r2SCAN gives the (010) face of MnAlSi (space group Pnma) (9.1 Å thick film) (remark: doubtful) a largest on-site spin moment of 3.320 μ_B.